Simulation summary

Within DFT-r2SCAN, MgNbFeAl (F-43m) is found to have a bulk modulus B of 151 GPa. Within PET-MAD-S 1.6 (machine-learned potential), Ti3TaTl2C2 (P3m1) is found to have a bulk modulus B of 123 GPa. Measurements on CdSe (P63mc) find a bulk modulus of 54 GPa (polycrystal, 298 K). Within Stillinger-Weber (force field), zinc-blende cadmium(II) selenide is found to have a bulk modulus B of 54 GPa. Within PET-OMat-S (machine-learned potential), Ni5Pt6Si (Cmmm) is found to have a bulk modulus B of 216 GPa. Within PET-OMat-S (machine-learned potential), Fe5Pt4Co (P4/mmm) is found to have a bulk modulus B of 196 GPa. Within DFT-r2SCAN, Mg4IrPtIn2 (P-6m2) is found to have a bulk modulus B of 92 GPa. Ca8Co (Fm-3m) was studied in DFT (LDA), where its bulk modulus B equals 23 GPa. Within MACE-MPA-0 (machine-learned potential), YCa2Te3 (P-3m1) is found to have a bulk modulus B of 41 GPa. Within DFT-r2SCAN, Pb3PtBa (I4mm) is found to have a bulk modulus B of 55 GPa. BaSrPb (P4/nmm) was studied in DFT-r2SCAN, where its bulk modulus B equals 23 GPa. Within PET-OMat-S (machine-learned potential), Ca5S4Se (C2/m) is found to have a bulk modulus B of 52 GPa. Within DFT-HSE06, Sn2ZrO4 (P42/mbc) is found to have a bulk modulus B of 61 GPa.